First-principles data

non-crystalline InGaZnO4, O atom (bonded to 4 In; 3.64 Å from the defect) at an O vacancy (charge +2; the missing O was bonded to 1 In, 1 Ga and 1 Zn; nearest metals In at 2.1 Å, Ga at 2.3 Å, Zn at 2.4 Å, In at 3.0 Å and In at 3.4 Å)
functional: r²SCAN
remark: such values missed their lab check; a learned potential made the glass
quadrupole coupling C_Q of ¹⁷O: -3.00 MHz
field-gradient asymmetry η: 0.77